DFT results

r2SCAN+rVV10 predicts that orthorhombic YZrIrO$_{6}$ (No. 29) has a magnetic moment of 0.00 μB per atom.

r²SCAN predicts that tetragonal LiNb$_{2}$VRh$_{4}$Sb$_{3}$Te (No. 111) has a bulk modulus B of 138 GPa.

r²SCAN gives a (02$\bar{2}$1) slab of rhombohedral Ti$_{2}$Ni$_{9}$Si (No. 166) (non-spin-polarized) a surface energy per unit area of 2.37 J/m2.

r²SCAN gives cubic Pd$_{4}$H$_{3}$ (No. 221) a shear modulus G of 46 GPa and a Young's modulus of 127 GPa.

r2SCAN+rVV10 gives monoclinic LaYTeO$_{6}$ (No. 13) an E$_{f}$ of -2.80 eV per atom.

r2SCAN+rVV10 gives monoclinic LaSbTe$_{3}$ (No. 6) an E$_{f}$ of -0.97 eV per atom.

r²SCAN predicts that the (311) surface of Ti12Mn12N5 (F-43m) has a surface energy per unit area of 2.19 J/m2.

r²SCAN gives trigonal LaGaAl (No. 156) a theoretical density of 5.26 g/cc, an E$_{hull}$ (compound itself excluded from the hull) of 28 meV per atom, a cohesive energy per atom of 4.12 eV per atom and a total density of states (TDOS) at E$_{F}$ of 0.52 per eV per atom.